DFT results

| Formula | Space group | System | Functional | Remark | Surface formation energy [J/m²] |
|---|---|---|---|---|---|
| (100) TiPtGe₂ surface | Pmn2₁ | 7.4 Å film | DFT (r2SCAN) | doubtful: it includes the strain energy of another functional's geometry | 1.5 |